1. Sc2Si (space group P-62m), on the lattice of Ti2Si: hybrid DFT (HSE06) calculated band gap 0.00 eV
2. Li2ScGaTe4 (space group I-4): DFT (r2SCAN) (remark: doubtful) hole mass (harmonic mean over directions) 1.101 m_e
3. CaAg$_2$In (space group Fm$\bar{3}$m), at 4.5 GPa: r2SCAN-L volume 20.4 Å³ per atom
4. Al$_5$As$_3$Sb$_2$ (space group Imm2), +2% biaxial strain in the (001) plane: PET-MAD-S 1.6 (machine-learned potential) energy relative to the unstrained cell 5.567 meV/atom, mean in-plane stress, positive in tension 1.725 GPa
5. BSi$_2$P (space group I$\bar{4}$2d), at 6 GPa: DD-r2SCANH calculated smallest direct gap 0.909 eV
6. W3Te4 (space group P63/m), +1.5% uniaxial strain along [1-100]: DFT (r2SCAN) calculated band gap 0.00 eV
7. MgZn$_3$O$_4$ (space group Cmcm): rev-vdW-DF2 (remark: doubtful: it includes the strain energy of another functional's geometry) formation energy -1.88 eV per atom
8. AgCuAl$_2$O$_4$ (space group P$\bar{6}$m2), -3.6% biaxial strain in the (0001) plane: M06-SX calculated smallest direct gap 3.832 eV
9. PtPdCuSn (space group I$\bar{4}$m2): DFT-LDA density of states within about 0.2 eV of the Fermi level 0.306 states/eV per atom, mean Fermi velocity 8.465 10⁵ m/s
10. In$_2$Ga$_5$Sb$_7$ (space group R3m): DFT (PBEsol) bulk modulus 48 GPa
11. L12 FePd$_3$ (space group Pm$\bar{3}$m), at 10 GPa: rev-vdW-DF2 magnetic moment 1.07 μB per atom; vs observed: FePd3 (Cu3Au type, Pm-3m) at ambient pressure: saturation moment per atom 1.09 μB (0 K, ordered state)
12. CdBeSeTe (space group P3m1): SCAN+rVV10 volume 25.2 Å³ per atom
13. LuTi$_2$Ga$_4$ (space group I4/mmm), +3.6% uniaxial strain along [001]: hybrid DFT (HSE06) (remark: without LO-TO splitting) highest zone-center phonon 281 cm⁻¹
14. MnAlH$_6$ (space group R$\bar{3}$): HSE03 (remark: doubtful: it relaxed to a cell whose proportions differ from the given one's by over 8%) calculated band gap 0.00 eV
15. Mg$_4$Rh$_3$Ir (space group R$\bar{3}$m): DFT (r2SCAN) density 8.411 g/cm³, mean distance to the nearest neighbour 2.674 Å, lattice constant a 4.371 Å, lattice constant c 21.41 Å, mean distance from the Ir site to its 8 nearest neighbours 2.679 Å
16. SrMg$_5$ (space group P6/mmm), on the lattice of SrIn5: DFT (PBEsol) resistivity times mean free path, ρλ (along c) 12.63 10⁻¹⁶ Ω m²
17. YScIn$_2$N$_4$ (space group C2/m): DFT-LDA (remark: doubtful: it includes the strain energy of another functional's geometry) formation energy -1.12 eV per atom
18. TaSe$_2$H (space group R3m): DFT-LDA bulk modulus 56 GPa
19. Al2BAs3 (space group P3m1), -0.5% uniaxial strain along [0001]: hybrid DFT (HSE06) calculated smallest direct gap 1.205 eV
20. In$_2$Ga$_3$As$_5$ (space group I$\bar{4}$m2), on the lattice of In2Ga3Sb5: DFT (r2SCAN) mean distance to the nearest neighbour 2.717 Å, mean distance from the As site to its 4 nearest neighbours 2.731 Å
21. V$_4$FeW$_3$ (space group Im$\bar{3}$m), +5.4% shear strain between [110] and [001]: TASK density of states within about 0.2 eV of the Fermi level 0.450 states/eV per atom
22. CaCu$_2$SiO$_4$ (space group I$\bar{4}$2m): PBEsol+U+D4 (remark: doubtful: it relaxed to a cell whose proportions differ from the given one's by over 8%) electron effective mass 0.37 electron masses
23. MgCu$_2$In$_2$S$_5$ (space group Cm), +1.5% biaxial strain in the (010) plane: PET-OMAD-S+D3(BJ) (machine-learned potential) volume 20.8 Å³ per atom
24. BaAu$_2$P$_4$ (space group Fddd): HISS calculated smallest direct gap 1.345 eV